First-principles data

CoMgK2H6 (P-3m1) was studied in r2SCAN, where its electronic DOS in a window of about ±0.2 eV centered on the Fermi energy equals 0.298 states/eV per atom. Within LDA, orthorhombic caesium lead bromide (-1.6% [010] uniaxial strain) is found to have a calculated smallest direct gap of 2.814 eV. Heusler Co2MnSi (Fm-3m) (biaxially strained by -2.4% in the (001) plane) was studied in HSE06, where its calculated band-gap energy equals 0.0 eV. As measured, unstrained Co2MnSi (full-Heusler, Fm-3m) has a band gap of 0 eV (metallic, no gap). Ag3K3SbAs (R3m) (4.5 GPa) was studied in PBEsol, where its volume equals 25 Å³ per atom. Within SevenNet-0 (machine-learned potential), MgPb2GeS4 (Pmm2) is found to have a formation energy from the elements of -0.6 eV atom⁻¹. Within rev-vdW-DF2, TaSnSSe3 (P3m1) is found to have an a of 3.640 Å, a c lattice constant of 12.22 Å, a ρ of 6.732 g/cm³ and an average distance from each atom to its closest neighbor of 2.624 Å. In5N2P2Sb (R3m) was studied in PBEsol, where its volume equals 23 Å³ per atom. ScZr2Rh4Zn (R-3m) was studied in PBEsol, where its formation energy from the elements equals -0.8 eV atom⁻¹.